| crystal | space group | case | functional | remark | total energy minus that of the P3m1 configuration in which 20% of pairs are unlike [meV atom⁻¹] |
|---|---|---|---|---|---|
| MoTaSi2C4 | P3m1 | P3m1 ordering, 30% unlike pairs | PET-MAD-S 1.6 (machine-learned potential) | - | 58.13 |
| HgCd2MgTe4 | P3m1 | P3m1 ordering, 40% unlike pairs | BEEF-vdW | - | -0.966 |
| Ga4NP2As | P3m1 | P3m1 ordering, 40% unlike pairs | DFT-PBEsol | - | -0.850 |
| CdMg2ZnS4 | P3m1 | P3m1 order with 30% unlike pairs | SevenNet-l3i5 (machine-learned potential) | - | 1.540 |
| TiWSi2C4 | P3m1 | P3m1 ordering, 40% unlike pairs | PET-OMAD-S (machine-learned potential) | - | 51.46 |
| Al3Ga3In2As8 | P3m1 | P3m1 ordering, 30% unlike pairs | PET-MAD-S 1.6+D3(BJ) (machine-learned potential) | - | -1.483 |
| ordered Mg0.2Hg0.8S | P3m1 | P3m1 ordering, 10% unlike pairs | DFT-PBEsol | - | -1.151 |
| Zr3TiSb2As2 | P-3m1 | P3m1 order with 5% unlike pairs | MS0 | doubtful: it includes the strain energy of another functional's geometry | 2.461 |
| Y2H2BrI3 | P-6m2 | P3m1 ordering, 15% unlike pairs | rev-vdW-DF2 | - | 0.615 |
| ZrHf2SiC4 | P3m1 | P3m1 ordering, 10% unlike pairs | rVV10 | doubtful: it includes the strain energy of another functional's geometry | 0.057 |
| MoW2SiC4 | P3m1 | P3m1 ordering, 10% unlike pairs | hybrid DFT (HSE06) | doubtful: it includes the strain energy of another functional's geometry | -39.47 |
| WHfSi2C4 | P3m1 | P3m1 ordering, 10% unlike pairs | PET-OMAD-S (machine-learned potential) | - | 2.810 |
| Nb2ZrSi2C5 | P3m1 | P3m1 ordering, 40% unlike pairs | PET-OMat-S (machine-learned potential) | - | 53.78 |
| Hg2CdMgSe4 | P3m1 | P3m1 ordering, 30% unlike pairs | DFT-PBEsol | - | 1.455 |
| Mo2NbSiC4 | P3m1 | P3m1 ordering, 10% unlike pairs | mBEEF | doubtful: it includes the strain energy of another functional's geometry | 9.609 |